According to HSE06, K₅P₂Rb (space group P3m1) (under biaxial strain of +0.75% in the (0001) plane) has a volume of 36.6 Å³/atom. According to PBEsol, AgHfZn₂ (space group Fm-3m) has an elastic constant C44 of 64.04 GPa, a Poisson's ratio (Hill average) of 0.349, a longitudinal speed of sound in a polycrystal of 4.053 km/s, a transverse speed of sound in a polycrystal of 1.952 km/s and an elastic Debye temperature of 259.3 K. According to PET-OMAD-S (machine-learned potential), In4As3Sb (space group R3m) (remark: without LO-TO splitting) has a top optical phonon of 212 cm-1. At the rev-vdW-DF2 level, LiScCuAl (space group F-43m) shows an energy of formation of -0.38 eV/atom. According to PBEsol, InO₄V (space group Cmcm) (+0.8% uniaxial deformation along [100]) has a lowest optical phonon at the zone centre (negative if imaginary) of 101.6 cm⁻¹, a mean electronic relative permittivity of 4.173 and a long-wavelength refractive index (mean over directions) of 2.043. At the HSE12 level, Al₂CoFe (space group Fm-3m) (under 5 GPa pressure) shows a density of states within about 0.2 eV of the Fermi level of 0.220 states/eV per atom and a mean Fermi velocity of 8.598 10⁵ m/s. According to PBEsol, AgTaZr (space group Cmme) has a density of 11.28 g/cm³, a mean distance to the nearest neighbour of 2.839 Å, a lattice constant a of 3.571 Å, a lattice constant b of 4.612 Å, a lattice constant c of 13.59 Å and a mean distance from the Ag site to its 14 nearest neighbours of 3.074 Å. At the SevenNet-0+D3(BJ) (machine-learned potential) level, SrZnO2 (space group Pnma) shows an energy of formation of -2.21 eV/atom. At the HSE06 level, CdHgSSe (space group R3m) shows a calculated band gap of 0.64 eV. According to PBEsol, Hf4PdZn (space group Cmmm) has a density of states within about 0.2 eV of the Fermi level of 0.468 states/eV per atom, a shear modulus (Hill average) of 56.03 GPa, a Young's modulus (Hill average) of 147.4 GPa, a Poisson's ratio (Hill average) of 0.316, a longitudinal speed of sound in a polycrystal of 4.013 km/s and a transverse speed of sound in a polycrystal of 2.082 km/s. At the HSE06 level, S₈Ti₃Zr (space group R-3m) shows a calculated smallest direct gap of 0.415 eV. At the MACE-MPA-0 (machine-learned potential) level, Mo₂N₃Ti₂ (space group C2/m) shows a lowest optical phonon at the zone centre (negative if imaginary) of 77.21 cm⁻¹. At the TM level, ZrAu (space group P4/nmm) shows a calculated band gap of 0.00 eV. According to HSE06, Ba2MnTeO6 (space group Fm-3m) (-1.5% biaxial strain in the (001) plane) (remark: not the ground state) has a lowest optical phonon at the zone centre (negative if imaginary) of 83.45 cm⁻¹. At the PET-OMAD-S (machine-learned potential) level, MgCd2Se3 (space group Cmc21) (+1% biaxial strain in the (001) plane) shows a volume of 27.8 Å³/atom. At the HSE06 level, Cs2KOBr (space group P4/mmm) shows a calculated smallest direct gap of 1.532 eV.